Computed values

compound  system  method  remark  transition-state destabilization relative to the clean surface, both energies referenced to the gas (positive = less stable) [eV]
elementary step RuCl2(CO)2* → RuCl2(CO)* + CO* on Ru(0001) at an I precoverage of 4.9 nm⁻²  A = 1.02 nm²  rev-vdW-DF2  this method missed its lab check on clean surfaces' barriers; the barrier may be too low, as DFT didn't follow the whole path; it binds differently on the clean surface  2.36
H2O* + F* → HF* + OH* over Mo(110) at an F precoverage of 10.7 per nm²  A = 1.12 nm²  RPBE//rev-vdW-DF2  the layer has a lower arrangement that the search missed; the layer rearranges into a higher form than its reference, and a lower one may exist  0.14